Relaxed structures from a DFT study of an extra O atom in amorphous Ni50Zr50

They can include metastable forms, forms that only their symmetry keeps from distorting, and reference structures, such as a clean host or a free molecule. Many lattices were held, and may come from another functional. Learned potentials proposed many of the starting structures, and made any amorphous part.

A cell of the glass with one added O atom (50 Ni, 1 O and 50 Zr atoms), relaxed in r2SCAN:
101
Lattice="12.0361 0.1053 0.2269 0.1052 11.8228 0.0695 0.2284 0.0702 11.6296" pbc="T T T"
Ni 1.384 0.862 0.133
Zr 5.172 3.64 0.168
Zr 10.159 11.396 0.475
Ni 2.745 4.865 0.73
Zr 11.486 2.472 0.779
Zr 0.28 5.471 0.872
Ni 9.728 6.764 0.932
Ni 2.973 7.604 0.99
Zr 11.618 8.595 1.248
Ni 9.147 2.041 1.289
Ni 4.765 5.997 1.302
Ni 6.898 10.771 1.252
Ni 0.482 10.896 1.446
Zr 7.334 5.837 1.586
Ni 9.944 4.477 1.717
Ni 6.997 2.837 1.8
Zr 8.276 8.836 1.758
Ni 4.565 9.983 1.83
Zr 2.37 2.636 1.987
Ni 2.86 11.766 2.1
Zr 5.191 0.82 2.191
Ni 10.682 0.629 2.722
Zr 2.038 9.067 2.817
Zr 8.178 0.302 2.91
Zr 2.49 5.781 3.194
Zr 5.131 7.823 3.161
Zr 5.224 4.137 3.322
Ni 11.223 2.837 3.357
Ni 0.238 7.427 3.367
Ni 11.944 5.029 3.552
Zr 9.954 6.65 3.579
Ni 6.339 10.181 3.585
Zr 0.929 0.283 3.748
Zr 8.576 3.682 3.784
Zr 10.779 10.023 3.915
O 3.092 3.757 3.966
Ni 7.388 6.25 4.073
Ni 6.635 2.026 4.319
Zr 3.861 10.473 4.592
Zr 3.761 1.709 4.696
Zr 1.031 3.209 4.931
Ni 3.253 7.46 5.061
Ni 0.966 9.134 5.13
Zr 7.971 8.709 5.162
Zr 10.107 1.367 5.3
Ni 6.464 4.311 5.547
Ni 10.576 4.151 5.561
Zr 0.569 6.272 5.639
Ni 10.623 8.215 5.73
Zr 6.742 11.588 5.709
Zr 5.672 6.706 5.894
Zr 3.475 4.643 6.1
Ni 9.355 10.658 6.087
Ni 5.455 9.237 6.183
Ni 2.018 11.588 6.186
Ni 8.285 2.842 6.378
Zr 8.678 5.676 6.45
Ni 12.035 1.641 6.938
Ni 4.358 11.677 6.912
Zr 5.779 2.263 6.975
Zr 2.622 9.003 7.088
Zr 11.731 10.831 7.062
Zr 2.625 1.851 7.517
Ni 0.921 3.836 7.645
Ni 7.416 9.988 7.648
Ni 3.951 6.706 7.731
Ni 12.18 8.178 7.691
Ni 10.905 5.988 7.751
Zr 8.829 0.527 8.065
Zr 10.296 3.393 8.089
Zr 9.659 8.615 8.118
Zr 6.23 4.754 8.431
Ni 3.648 4.21 8.587
Zr 1.539 6.176 8.624
Zr 6.673 7.623 8.679
Ni 6.276 0.37 8.832
Zr 4.953 10.133 8.829
Ni 2.418 11.084 8.79
Ni 7.801 2.715 9.016
Ni 8.639 5.786 9.051
Zr 0.248 0.923 9.333
Ni 5.324 2.627 9.527
Ni 3.168 8.446 9.55
Zr 0.481 9.375 9.625
Ni 10.385 10.974 9.636
Zr 10.852 6.549 10.24
Ni 9.909 1.847 10.344
Ni 11.602 4.051 10.252
Zr 4.056 6.197 10.329
Zr 7.863 10.121 10.313
Zr 3.788 0.941 10.423
Zr 2.038 3.475 10.394
Ni 6.592 5.874 10.769
Ni 8.272 7.521 10.865
Ni 1.481 7.381 11.01
Zr 8.802 4.057 11.101
Ni 10.108 8.968 11.069
Zr 7.374 1.203 11.164
Ni 5.449 11.072 11.296
Zr 2.804 10.115 11.563
Zr 5.699 8.374 11.686

A cell of the glass after its guest was taken out (50 Ni and 50 Zr atoms), relaxed in r2SCAN:
100
Lattice="12.0361 0.1053 0.2269 0.1052 11.8228 0.0695 0.2284 0.0702 11.6296" pbc="T T T"
Ni 1.273 0.806 0.141
Zr 5.179 3.652 0.142
Zr 10.192 11.426 0.458
Zr 11.46 2.54 0.759
Ni 2.825 4.734 0.847
Zr 0.375 5.523 0.877
Ni 9.745 6.781 0.912
Ni 2.907 7.559 0.977
Zr 11.615 8.603 1.236
Ni 6.904 10.774 1.239
Ni 9.142 2.063 1.281
Ni 4.774 6.025 1.324
Ni 0.49 10.861 1.496
Zr 7.344 5.856 1.572
Ni 9.972 4.521 1.684
Zr 8.303 8.842 1.738
Ni 6.969 2.819 1.789
Ni 4.582 10.017 1.837
Zr 2.249 2.575 2.03
Ni 2.843 11.749 2.088
Zr 5.174 0.832 2.227
Ni 10.706 0.655 2.709
Zr 2.067 9.06 2.803
Zr 8.189 0.291 2.874
Zr 2.583 5.823 3.222
Zr 5.187 7.87 3.173
Zr 5.273 4.145 3.321
Ni 0.272 7.41 3.333
Ni 11.241 2.854 3.352
Ni 12.07 5.01 3.555
Zr 9.996 6.596 3.58
Ni 6.366 10.193 3.578
Zr 8.572 3.664 3.739
Zr 0.931 0.259 3.788
Zr 10.786 10.017 3.894
Ni 7.401 6.245 4.069
Ni 6.662 2.017 4.316
Zr 3.871 10.505 4.6
Zr 3.712 1.752 4.695
Zr 0.913 3.16 5.097
Ni 3.275 7.492 5.075
Zr 7.977 8.687 5.146
Ni 0.997 9.144 5.122
Zr 10.089 1.362 5.276
Ni 10.522 4.215 5.484
Ni 6.459 4.294 5.55
Zr 0.615 6.295 5.611
Ni 10.627 8.213 5.714
Zr 6.771 11.589 5.69
Zr 5.651 6.689 5.895
Zr 3.451 4.591 6.104
Ni 9.35 10.644 6.069
Ni 5.472 9.24 6.165
Ni 2.017 11.571 6.228
Ni 8.295 2.833 6.36
Zr 8.623 5.663 6.446
Ni 4.387 11.658 6.887
Ni 12.018 1.567 6.978
Zr 5.792 2.254 6.96
Zr 11.716 10.801 7.04
Zr 2.65 8.996 7.104
Zr 2.678 1.8 7.575
Ni 10.876 6.032 7.675
Ni 3.944 6.656 7.743
Ni 12.177 8.181 7.671
Ni 7.409 9.994 7.652
Ni 0.962 3.731 7.786
Zr 8.825 0.546 8.054
Zr 10.3 3.423 8.064
Zr 9.624 8.59 8.099
Zr 6.187 4.754 8.463
Ni 3.633 4.201 8.604
Zr 1.517 6.165 8.587
Zr 6.605 7.644 8.681
Ni 6.293 0.39 8.835
Ni 2.42 11.088 8.822
Zr 4.947 10.194 8.854
Ni 7.798 2.737 8.994
Ni 8.611 5.81 9.037
Zr 0.243 0.956 9.333
Ni 5.294 2.588 9.505
Ni 3.232 8.425 9.544
Zr 0.469 9.389 9.593
Ni 10.385 11.001 9.617
Zr 10.85 6.54 10.214
Ni 9.887 1.862 10.333
Ni 11.578 4.054 10.254
Zr 7.872 10.128 10.311
Zr 2.035 3.498 10.426
Zr 3.996 6.173 10.383
Zr 3.754 0.964 10.537
Ni 6.58 5.893 10.761
Ni 1.453 7.428 10.929
Ni 8.267 7.535 10.855
Ni 10.118 8.98 11.037
Zr 8.792 4.076 11.082
Zr 7.367 1.215 11.166
Ni 5.444 11.082 11.309
Zr 2.793 10.095 11.543
Zr 5.679 8.384 11.694

A cell of the glass after its guest was taken out (50 Ni and 50 Zr atoms), relaxed in r2SCAN:
100
Lattice="12.0361 0.1053 0.2269 0.1052 11.8228 0.0695 0.2284 0.0702 11.6296" pbc="T T T"
Ni 2.092 1.239 0.239
Zr 10.187 11.143 0.643
Ni 2.759 4.96 0.652
Ni 3.065 8.026 0.685
Ni 9.79 6.598 0.924
Zr 11.645 2.034 0.995
Ni 4.804 6.108 1.164
Zr 11.826 8.355 1.247
Ni 9.135 1.947 1.335
Zr 12.047 5.181 1.263
Ni 6.918 10.614 1.29
Ni 0.533 11.144 1.408
Zr 7.354 5.812 1.597
Ni 9.697 4.277 1.726
Ni 6.952 2.829 1.813
Zr 8.435 8.698 1.803
Ni 4.548 10.152 1.787
Zr 5.022 0.959 2.03
Ni 2.693 0.149 2.333
Zr 2.187 2.992 2.332
Zr 2.542 6.395 2.669
Zr 2.054 9.437 2.728
Zr 8.052 0.281 2.919
Ni 10.578 0.677 2.922
Zr 5.316 8.052 3.067
Zr 5.125 4.302 3.258
Ni 11.257 3.024 3.399
Ni 0.254 7.584 3.453
Ni 0.372 4.992 3.562
Zr 10.077 6.427 3.691
Ni 6.376 10.29 3.667
Zr 10.808 10.022 3.84
Zr 8.373 3.603 3.863
Zr 0.85 0.443 3.955
Ni 7.365 6.206 4.094
Ni 6.455 1.914 4.361
Ni 2.786 4.655 4.465
Zr 3.931 10.659 4.665
Zr 3.687 1.957 4.809
Ni 3.297 7.807 4.806
Ni 1.014 9.275 5.103
Zr 7.958 8.606 5.176
Zr 9.987 1.373 5.366
Zr 0.775 3.244 5.457
Ni 10.438 4.233 5.478
Ni 6.243 4.161 5.644
Zr 0.965 6.448 5.609
Zr 5.484 6.574 5.741
Ni 10.674 8.206 5.708
Zr 6.837 11.542 5.867
Ni 9.374 10.579 6.07
Ni 5.405 9.138 6.199
Ni 2.017 11.566 6.276
Zr 8.594 5.655 6.45
Ni 8.186 2.842 6.512
Zr 3.567 4.533 6.857
Ni 11.894 1.482 7.125
Zr 2.614 9.095 7.105
Zr 11.707 10.755 7.111
Ni 4.382 11.66 7.105
Zr 5.717 2.105 7.204
Ni 11.009 5.948 7.515
Zr 2.502 1.745 7.646
Ni 3.985 7.033 7.742
Ni 12.226 8.158 7.683
Ni 7.476 9.823 7.658
Ni 0.746 3.682 8.141
Zr 9.741 8.476 8.139
Zr 8.969 0.407 8.163
Zr 10.2 3.396 8.193
Zr 6.469 4.565 8.527
Zr 1.563 6.194 8.631
Zr 6.724 7.527 8.56
Ni 6.444 0.106 8.803
Zr 4.972 9.942 8.867
Ni 2.458 11.075 8.87
Ni 8.727 5.827 9.021
Ni 7.689 2.433 9.136
Ni 4.164 3.584 9.193
Zr 0.244 0.798 9.49
Ni 3.022 8.5 9.738
Zr 0.547 9.222 9.699
Ni 10.488 10.809 9.73
Zr 4.292 1.188 10.073
Zr 4.167 6.209 10.187
Zr 10.958 6.238 10.189
Zr 7.987 9.985 10.338
Ni 9.89 1.571 10.48
Zr 1.974 3.532 10.516
Ni 11.398 3.633 10.594
Ni 6.701 5.854 10.737
Ni 8.389 7.441 10.85
Zr 8.748 3.936 11.095
Ni 1.573 6.854 11.107
Ni 10.256 8.769 11.121
Ni 5.577 11.089 11.224
Zr 7.434 1.054 11.318
Zr 2.895 10.57 11.512
Zr 5.788 8.401 11.644
Zr 5.414 3.74 11.695

A cell of the glass with one added O atom (50 Ni, 1 O and 50 Zr atoms), relaxed in r2SCAN:
101
Lattice="11.7085 0.0018 0.0449 0.0018 11.8229 -0.0866 0.0446 -0.086 11.9598" pbc="T T T"
Zr 1.529 2.531 0.093
Ni 4.137 3.245 0.268
Ni 1.502 9.795 0.295
Zr 2.612 5.452 0.402
Ni 10.753 2.571 0.63
Ni 8.7 9.648 0.817
Zr 11.322 11.659 0.764
Zr 8.571 1.203 1.274
Ni 11.441 6.719 1.399
Ni 7.299 5.412 1.502
Zr 6.451 8.194 1.472
Ni 4.214 7.146 1.719
Zr 4.845 1.332 1.786
Ni 2.127 0.413 1.965
Ni 0.593 4.325 2.037
Ni 11.1 9.268 2.035
Zr 9.519 4.269 2.145
Zr 3.959 10.211 2.184
Zr 9.205 7.5 2.327
Zr 1.725 8.08 2.253
Ni 6.762 10.704 2.314
Ni 2.766 2.905 2.4
Ni 6.939 2.896 2.418
Zr 4.907 4.635 2.414
Ni 2.611 5.728 2.995
Zr 11.651 1.942 3.086
Zr 9.327 10.956 3.13
Ni 6.545 6.571 3.592
Zr 0.611 10.791 3.709
Ni 9.046 2.116 3.84
Zr 11.594 6.151 3.973
Zr 6.838 0.81 4.157
Ni 4.887 2.704 4.309
Zr 4.233 7.658 4.298
Ni 5.213 10.647 4.28
Ni 10.427 8.533 4.352
Zr 3.252 0.737 4.537
Zr 7.361 4.073 4.543
Ni 8.875 6.149 4.487
Zr 7.385 8.922 4.545
Ni 2.79 9.869 4.502
Zr 2.13 3.828 4.656
Ni 4.624 5.072 4.976
Ni 10.576 0.759 5.303
Ni 2.219 6.369 5.273
Ni 0.965 1.784 5.579
Zr 10.438 3.709 5.572
Zr 0.974 8.515 5.846
Ni 7.298 11.023 6.086
Zr 9.881 10.197 6.157
Ni 5.413 0.771 6.349
Zr 6.46 6.491 6.322
Ni 0.39 5.316 6.481
Ni 3.404 2.512 6.562
Zr 4.583 9.993 6.598
Zr 8.476 1.61 6.716
Zr 9.745 6.986 6.712
Zr 0.94 11.577 6.867
Ni 8.132 4.649 6.984
Zr 5.799 3.22 7.106
Ni 7.284 8.795 7.126
Ni 3.218 7.803 7.164
Zr 3.44 5.303 7.252
O 2.839 10.85 7.5
Ni 10.789 1.637 7.828
Zr 1.186 3.105 7.881
Ni 11.354 9.119 8.258
Ni 9.307 11.432 8.265
Zr 3.715 0.719 8.439
Zr 0.91 6.666 8.501
Zr 6.713 11.401 8.588
Zr 9.976 4.451 8.725
Ni 5.647 5.354 8.653
Ni 7.802 6.582 8.758
Zr 5.359 8.009 8.819
Zr 2.271 9.491 9.038
Ni 6.409 2.031 9.175
Zr 8.776 9.005 9.15
Ni 7.504 4.166 9.504
Ni 10.324 7 9.477
Ni 1.519 1.13 9.661
Zr 11.39 11.277 9.737
Zr 4.001 3.519 9.806
Ni 3.45 6.385 9.772
Ni 1.659 4.617 9.919
Ni 4.766 10.348 9.948
Zr 9.001 1.6 10.003
Ni 11.379 2.666 10.142
Ni 5.073 1.075 10.891
Ni 6.811 8.482 10.885
Ni 9.102 10.977 10.855
Ni 1.47 7.274 11.104
Zr 5.685 5.875 11.214
Zr 8.599 6.367 11.288
Ni 9.18 3.752 11.381
Zr 2.973 11.608 11.389
Zr 11.388 5.039 11.485
Zr 10.992 8.576 11.494
Zr 3.856 8.388 11.565
Zr 6.734 3.087 11.759
Zr 6.549 10.965 11.775

A cell of the glass after its guest was taken out (50 Ni and 50 Zr atoms), relaxed in r2SCAN:
100
Lattice="11.7085 0.0018 0.0449 0.0018 11.8229 -0.0866 0.0446 -0.086 11.9598" pbc="T T T"
Zr 1.534 2.513 0.042
Ni 4.139 3.241 0.251
Zr 2.6 5.432 0.402
Ni 1.526 9.812 0.404
Ni 10.768 2.567 0.622
Zr 11.31 11.658 0.7
Ni 8.696 9.614 0.791
Zr 8.555 1.184 1.247
Ni 11.436 6.703 1.39
Ni 7.286 5.408 1.529
Zr 6.433 8.179 1.527
Ni 4.194 7.137 1.745
Zr 4.835 1.313 1.762
Ni 2.136 0.425 1.928
Ni 0.593 4.317 2.034
Ni 11.106 9.253 2.039
Zr 9.522 4.258 2.127
Zr 3.904 10.199 2.245
Zr 9.202 7.491 2.324
Zr 1.728 8.029 2.275
Ni 6.78 10.689 2.32
Ni 2.759 2.909 2.379
Ni 6.925 2.872 2.408
Zr 4.908 4.624 2.416
Ni 2.615 5.685 2.993
Zr 11.671 1.916 3.058
Zr 9.353 10.946 3.105
Ni 6.551 6.566 3.628
Zr 0.676 10.765 3.664
Ni 9.054 2.106 3.817
Zr 11.567 6.164 3.978
Zr 6.856 0.796 4.156
Ni 4.906 2.698 4.295
Zr 4.257 7.673 4.334
Ni 5.244 10.616 4.277
Ni 10.393 8.564 4.361
Zr 7.383 4.075 4.518
Ni 8.883 6.157 4.51
Zr 3.291 0.723 4.556
Zr 7.468 8.927 4.6
Zr 2.097 3.819 4.655
Ni 2.801 9.884 4.729
Ni 4.613 5.055 4.995
Ni 2.19 6.397 5.234
Ni 10.582 0.779 5.26
Ni 0.932 1.762 5.588
Zr 10.462 3.714 5.563
Zr 0.929 8.516 5.903
Ni 7.347 11.052 6.133
Zr 9.993 10.302 6.199
Zr 6.459 6.495 6.338
Ni 5.458 0.82 6.358
Ni 3.397 2.538 6.533
Ni 0.387 5.353 6.496
Zr 4.623 10.087 6.631
Zr 8.469 1.663 6.723
Zr 9.719 7.024 6.737
Zr 1.215 11.491 6.814
Ni 8.149 4.65 6.957
Zr 5.774 3.289 7.074
Ni 3.201 7.947 7.069
Ni 7.272 8.83 7.162
Zr 3.411 5.408 7.251
Ni 10.813 1.554 7.777
Zr 1.177 3.088 7.871
Ni 11.334 9.06 8.291
Ni 9.175 11.45 8.276
Zr 3.719 0.742 8.392
Zr 0.871 6.661 8.568
Zr 6.671 11.45 8.633
Zr 9.986 4.449 8.712
Ni 5.618 5.353 8.683
Ni 7.776 6.588 8.762
Zr 5.31 8.01 8.806
Zr 2.266 9.465 9.039
Ni 6.393 2.093 9.145
Zr 8.725 9.019 9.2
Ni 7.526 4.181 9.494
Ni 10.272 6.999 9.482
Ni 1.53 1.013 9.568
Zr 11.361 11.255 9.609
Zr 3.983 3.482 9.771
Ni 3.441 6.371 9.812
Ni 1.658 4.6 9.911
Ni 4.688 10.355 9.862
Zr 9.012 1.617 9.992
Ni 11.413 2.612 10.106
Ni 5.11 1.047 10.871
Ni 6.761 8.429 10.902
Ni 9.108 11.01 10.874
Ni 1.51 7.33 11.15
Zr 5.646 5.883 11.227
Zr 8.578 6.343 11.3
Ni 9.19 3.726 11.379
Zr 2.975 11.595 11.359
Zr 11.385 5.025 11.471
Zr 11.011 8.569 11.483
Zr 3.872 8.415 11.599
Zr 6.734 3.113 11.749
Zr 6.515 10.892 11.784

A cell of the glass with one added O atom (50 Ni, 1 O and 50 Zr atoms), relaxed in r2SCAN:
101
Lattice="11.7085 0.0018 0.0449 0.0018 11.8229 -0.0866 0.0446 -0.086 11.9598" pbc="T T T"
Ni 3.933 3.011 0.082
Zr 2.666 5.336 0.387
Ni 8.702 9.455 0.425
Zr 1.405 2.449 0.477
Ni 10.608 2.589 0.637
Ni 1.594 9.809 0.55
Zr 11.284 11.645 0.598
Zr 8.553 1.242 1.365
Ni 7.233 5.397 1.393
Ni 11.432 6.685 1.362
Zr 6.472 8.354 1.477
Ni 4.314 7.013 1.687
Zr 4.772 1.258 1.805
Ni 11.125 9.163 1.911
Ni 2.029 0.382 2.086
Ni 0.562 4.338 2.11
Zr 9.499 4.361 2.142
Ni 6.646 10.888 2.143
Zr 3.804 10.187 2.232
Zr 4.879 4.49 2.343
Zr 9.171 7.457 2.308
Zr 1.788 7.898 2.277
Ni 6.864 2.877 2.387
Ni 2.733 2.841 2.587
Zr 9.184 10.646 2.812
Ni 2.634 5.54 2.973
Zr 11.479 1.868 3.194
Ni 6.588 6.557 3.46
Zr 0.58 10.598 3.608
Ni 8.944 2.36 3.807
Zr 11.557 6.214 4.025
Ni 5.281 10.569 4.148
Zr 6.848 0.865 4.204
Zr 4.371 7.67 4.2
Ni 4.834 2.67 4.305
Ni 10.39 8.543 4.348
Zr 7.32 4.204 4.478
Ni 8.868 6.218 4.559
Zr 7.493 8.857 4.586
Zr 3.31 0.517 4.699
Ni 2.758 9.61 4.691
Ni 9.721 0.37 4.786
Zr 2.019 3.788 4.799
Ni 4.564 5.083 4.923
O 0.342 2.534 5.095
Ni 2.226 6.543 5.076
Zr 10.402 3.835 5.647
Ni 7.463 11.111 6.046
Zr 0.799 8.435 6.088
Zr 0.257 0.761 6.208
Zr 6.373 6.574 6.303
Zr 9.866 10.189 6.271
Ni 5.492 0.819 6.457
Ni 0.476 5.525 6.523
Zr 4.839 10.004 6.498
Ni 3.398 2.533 6.562
Zr 9.671 7.005 6.805
Ni 1.888 10.662 6.794
Zr 8.452 1.731 6.882
Zr 5.727 3.382 6.882
Ni 3.229 8.103 6.91
Ni 8.063 4.767 7.019
Ni 7.321 8.854 7.142
Zr 3.351 5.587 7.186
Zr 1.236 3.207 7.997
Ni 10.669 1.99 8.081
Zr 3.465 0.544 8.238
Ni 9.531 11.575 8.331
Ni 11.345 9.296 8.397
Ni 5.66 5.459 8.543
Zr 6.709 11.453 8.543
Zr 9.873 4.479 8.828
Zr 0.898 6.582 8.776
Ni 7.757 6.675 8.802
Zr 5.284 8.03 8.804
Ni 6.427 2.059 8.917
Zr 2.241 9.375 9.071
Zr 8.699 9.149 9.232
Zr 0.258 0.05 9.433
Ni 10.253 7.086 9.408
Ni 7.384 4.151 9.473
Zr 4.179 3.542 9.553
Ni 4.713 10.327 9.844
Ni 3.482 6.316 9.872
Ni 2.31 1.884 10.11
Ni 1.77 4.461 10.076
Zr 9.115 1.653 10.215
Ni 11.637 2.636 10.289
Ni 4.937 1.03 10.592
Ni 9.517 11.033 10.794
Ni 6.719 8.515 10.857
Zr 5.821 5.82 11.212
Zr 8.699 6.628 11.316
Ni 1.583 7.302 11.321
Zr 11.226 8.697 11.26
Zr 2.987 11.544 11.363
Ni 8.923 3.951 11.489
Zr 11.346 4.982 11.513
Zr 3.925 8.359 11.599
Zr 6.658 11.103 11.61
Zr 6.586 2.866 11.673
